[BEEF-vdW on rev-vdW-DF2 geometries] bare monoclinic HfO2(001), ordered monolayer of the alcohol C12H26O (R-OH → RO* + H*, R = dodecyl, H* on a surface anion) (remark: this kind of calculation missed its lab check; at one density or more, includes a rearrangement of the surface): packing density with the lower energy per molecule (2.53 vs. 3.79) = 2.53 molecules/nm²
[r²SCAN+rVV10 on rev-vdW-DF2 geometries] pristine (0001) facet of Co, ordered monolayer of the phosphonic acid C11H23O3P (R-PO(OH)2 → RPO3H* + ½ H2, R = undec-10-enyl) (remark: this kind of calculation missed its lab check): packing density with the lowest energy per molecule among 3.17, 3.81 and 4.76 = 3.81 molecules/nm²
[optB88-vdW on rev-vdW-DF2 geometries] pristine (0001) facet of Ru, ordered monolayer of the thiol C4H10S (R-SH → RS* + ½ H2, R = butyl) (remark: this kind of calculation missed its lab check): packing density with the lowest energy per molecule among 3.97, 4.54 and 5.29 = 3.97 molecules/nm²
[r²SCAN+rVV10 on rev-vdW-DF2 geometries] (0001)-oriented α-Al2O3 with a hydroxylated surface (15.3 bridging OH sites/nm²), ordered monolayer of the silanetriol C11H26O4Si (O-H* + R-Si(OH)3 → O-Si(OH)2R* + H2O, R = 11-hydroxyundecyl) (remark: this kind of calculation missed its lab check; the silanes aren't cross-linked): packing density with the lower energy per molecule (3.41 vs. 5.11) = 3.41 molecules/nm²
[BEEF-vdW on rev-vdW-DF2 geometries] pristine (111) facet of Cu, ordered monolayer of the sulfonic acid C10H5F17O3S (R-SO3H → RSO3* + ½ H2, R = 1H,1H,2H,2H-perfluorodecyl) (remark: this kind of calculation missed its lab check): packing density with the lowest energy per molecule among 2.6, 3.04 and 3.64 = 3.64 molecules/nm²
[r²SCAN+rVV10 on rev-vdW-DF2 geometries] bare monoclinic WO3(001), ordered monolayer of the thiol C8H18S (R-SH → RS* + H*, R = octyl, H* on a surface anion) (remark: this kind of calculation missed its lab check; at one density or more, protons moved, so the layer isn't quite the equation's product): packing density with the lower energy per molecule (1.84 vs. 3.69) = 3.69 molecules/nm²
[r²SCAN+rVV10 on rev-vdW-DF2 geometries] clean anatase TiO2(101) surface, ordered monolayer of the phosphonic acid C4H11O3P (R-PO(OH)2 → RPO3H* + H*, R = butyl, H* on a surface anion) (remark: this kind of calculation missed its lab check; at one density or more, protons moved, so the layer isn't quite the equation's product): packing density with the lowest energy per molecule among 2.58, 3.45 and 5.17 = 2.58 molecules/nm²
[BEEF-vdW on rev-vdW-DF2 geometries] bare monoclinic ZrO2(-111), ordered monolayer of the sulfonic acid C18H38O3S (R-SO3H → RSO3* + H*, R = octadecyl, H* on a surface anion) (remark: this kind of calculation missed its lab check): packing density with the lower energy per molecule (2.25 vs. 4.51) = 2.25 molecules/nm²
[optB88-vdW on rev-vdW-DF2 geometries] α-SiO2(0001) (quartz) bearing 9.7 geminal Si-OH groups per nm², ordered monolayer of the silanetriol C2H8O3Si (O-H* + R-Si(OH)3 → O-Si(OH)2R* + H2O, R = ethyl) (remark: this kind of calculation missed its lab check; the silanes aren't cross-linked): packing density with the lower energy per molecule (3.25 vs. 4.87) = 3.25 molecules/nm²
[BEEF-vdW on rev-vdW-DF2 geometries] bare W(110), ordered monolayer of the amine C12H27N (R-NH2 → RNH2*, R = dodecyl) (remark: this kind of calculation missed its lab check): packing density with the lowest energy per molecule among 3.54, 4.04 and 4.72 = 4.72 molecules/nm²
[rev-vdW-DF2] pristine (111) facet of Ag, ordered monolayer of the thiol C10H5F17S (R-SH → RS* + ½ H2, R = 1H,1H,2H,2H-perfluorodecyl) (remark: this kind of calculation missed its lab check; without the metal adatoms that real thiolates bind): packing density with the lowest energy per molecule among 2.32, 2.78 and 3.47 = 2.32 molecules/nm²
[r²SCAN+rVV10 on rev-vdW-DF2 geometries] bare Mo(110), ordered monolayer of the phosphonic acid C12H27O3P (R-PO(OH)2 → RPO3* + H2, R = dodecyl) (remark: this kind of calculation missed its lab check): packing density with the lowest energy per molecule among 3.58, 4.09 and 4.77 = 3.58 molecules/nm²